Calculated properties

orthorhombic CuPd$_{8}$Si$_{2}$ (No. 71) by PET-MAD-S 1.6 (machine-learned potential) => lowest q = 0 optical phonon frequency ν$_{opt}$ (minus sign if imaginary) 71.17 cm⁻¹
hexagonal AuPt$_{2}$Y$_{3}$Zn$_{3}$ (No. 189) by MACE-MPA-0 (machine-learned potential) => lowest q = 0 optical phonon frequency ν$_{opt}$ (minus sign if imaginary) 68.64 cm⁻¹
rhombohedral Co$_{5}$CuNi (No. 160) by PBEsol => lowest q = 0 optical phonon frequency ν$_{opt}$ (minus sign if imaginary) 67.18 cm⁻¹
rhombohedral Co$_{2}$Fe$_{2}$Ni (No. 160) by PBEsol => lowest q = 0 optical phonon frequency ν$_{opt}$ (minus sign if imaginary) 63.69 cm⁻¹
orthorhombic AlBInP$_{3}$ (No. 44) by SevenNet-l3i5+D3(BJ) (machine-learned potential) (remark: doubtful: it relaxed to a cell whose proportions differ from the given one's by over 8%) => lowest q = 0 optical phonon frequency ν$_{opt}$ (minus sign if imaginary) 53.77 cm⁻¹
rhombohedral Cu$_{6}$Zn (No. 148) by SevenNet-0 (machine-learned potential) => lowest q = 0 optical phonon frequency ν$_{opt}$ (minus sign if imaginary) 114.6 cm⁻¹
orthorhombic Ag$_{2}$AlAu$_{5}$ (No. 55) by EAM (force field) => lowest q = 0 optical phonon frequency ν$_{opt}$ (minus sign if imaginary) 27.15 cm⁻¹
trigonal Cu$_{4}$GaPd$_{7}$ (No. 164) by PBEsol => lowest q = 0 optical phonon frequency ν$_{opt}$ (minus sign if imaginary) 58.04 cm⁻¹
inverse Heusler AlCoFe$_{2}$ by PET-OMat-S (machine-learned potential) => lowest q = 0 optical phonon frequency ν$_{opt}$ (minus sign if imaginary) 233.9 cm⁻¹
trigonal C$_{2}$Hf$_{3}$N (No. 164) by PBEsol => lowest q = 0 optical phonon frequency ν$_{opt}$ (minus sign if imaginary) 104.4 cm⁻¹
monoclinic AlNaSe$_{2}$ (No. 12) by PBEsol => lowest q = 0 optical phonon frequency ν$_{opt}$ (minus sign if imaginary) 33.95 cm⁻¹
LaAg3In2 (P63/mmc) by PBEsol => lowest q = 0 optical phonon frequency ν$_{opt}$ (minus sign if imaginary) 34.89 cm⁻¹
orthorhombic Ge$_{3}$Sc (No. 63) by SevenNet-l3i5 (machine-learned potential) => lowest q = 0 optical phonon frequency ν$_{opt}$ (minus sign if imaginary) 44.14 cm⁻¹
tetragonal PdV (No. 123) by SevenNet-l3i5 (machine-learned potential) => lowest q = 0 optical phonon frequency ν$_{opt}$ (minus sign if imaginary) 90.00 cm⁻¹
NiAuAgIn2 (P3m1) by MACE-MPA-0 (machine-learned potential) => lowest q = 0 optical phonon frequency ν$_{opt}$ (minus sign if imaginary) 49.53 cm⁻¹
GaAl4N5 (I-4) by PBEsol => lowest q = 0 optical phonon frequency ν$_{opt}$ (minus sign if imaginary) 245.7 cm⁻¹
Ti3Ni5 (P4/mmm) by SevenNet-l3i5 (machine-learned potential) => lowest q = 0 optical phonon frequency ν$_{opt}$ (minus sign if imaginary) 76.47 cm⁻¹
trigonal Mn$_{2}$O$_{6}$Pb (No. 162) by PBEsol (remark: not the ground state) => lowest q = 0 optical phonon frequency ν$_{opt}$ (minus sign if imaginary) 116.1 cm⁻¹
tetragonal Au$_{5}$Ti$_{3}$ (No. 123) by PBEsol => lowest q = 0 optical phonon frequency ν$_{opt}$ (minus sign if imaginary) 45.98 cm⁻¹
orthorhombic AuCaGa (No. 44) by PET-OMat-S (machine-learned potential) => lowest q = 0 optical phonon frequency ν$_{opt}$ (minus sign if imaginary) 54.65 cm⁻¹
trigonal AlCu$_{2}$FeO$_{4}$ (No. 164) by rigid-ion Morse (force field) => lowest q = 0 optical phonon frequency ν$_{opt}$ (minus sign if imaginary) -76.26 cm⁻¹
tetragonal Ag$_{2}$KO$_{4}$V (No. 121) by PET-MAD-S 1.6+D3(BJ) (machine-learned potential) (remark: doubtful: it relaxed to a cell whose proportions differ from the given one's by over 8%) => lowest q = 0 optical phonon frequency ν$_{opt}$ (minus sign if imaginary) -28.32 cm⁻¹
Ga4NP2Sb (P3m1) by MACE-MPA-0 (machine-learned potential) => lowest q = 0 optical phonon frequency ν$_{opt}$ (minus sign if imaginary) 41.16 cm⁻¹
monoclinic Sb$_{2}$SeTe$_{2}$ (No. 11) by rVV10 => lowest q = 0 optical phonon frequency ν$_{opt}$ (minus sign if imaginary) 36.69 cm⁻¹